* HfPd5Sb (#123): r²SCAN K_0 155 GPa